When CaZnSnF6 (space group P312) is calculated with DFT-r2SCAN, the shear modulus is 13.8 GPa, the Young's modulus is 38.5 GPa, the Poisson ratio is 0.40, the density is 4.09 g/cm³, the hydrostatic bulk modulus is 59.9 GPa and the universal anisotropy index is 3.2. When K5US5 (space group C2/m) is calculated with r2SCAN+rVV10, the largest spin moment within a sphere is 1.22 μB. When YbPo (space group Fm-3m) is calculated with r2SCAN+rVV10, the bulk modulus is 39 GPa. We ran DFT-r2SCAN on Zr4GeN2 (space group Cmcm) and found that its elastic constant (C44) is 79.5 GPa, its elastic constant (C55) is 121 GPa and its elastic constant (C66) is 135 GPa. We ran DFT-r2SCAN on Cu2VGe (space group P4/mmm) and found that its elastic constant (C11) is 203 GPa, its elastic constant (C12) is 115 GPa, its elastic constant (C13) is 94.2 GPa, its elastic constant (C33) is 203 GPa, its elastic constant (C44) is 82.3 GPa and its elastic constant (C66) is 112 GPa. When Li2NpSe3 (space group Cmmm) is calculated with DFT-r2SCAN, the volume is 25 Å³ per atom. When RbCe2Br7 (space group Cmmm) is calculated with r2SCAN+U, the net moment is 0.0 μB per atom. We ran r2SCAN with spin–orbit coupling on AcAgCl4 (space group C2/m) and found that its valence spin splitting is 0.00 meV, its valence spin splitting coefficient α is 0.00 eV Å, its conduction spin splitting is 0.00 meV and its conduction spin splitting coefficient α is 0.00 eV Å. We ran DFT-r2SCAN on La2MnCuAs2O2 (space group P-4m2) and found that its net moment is 0.5 μB per atom. We ran DFT-r2SCAN on MgWNi14 (space group P4/mmm) and found that its net moment is 0.4 μB per atom. When La3Au2Sn2 (space group C2/m) is calculated with DFT-r2SCAN (remark: metallic, and in good metals electrons carry most of the heat), the bulk over shear modulus is 2.53, the longitudinal sound speed is 3.44 km/s, the transverse sound speed is 1.75 km/s, the mean sound speed is 1.96 km/s, the Debye temperature is 189 K and the minimum lattice thermal conductivity is 0.41 W/(m K). We ran DFT-HSE06 on Cs2BeCrS4 (space group Fddd) and found that its theoretical band gap is 2.2 eV.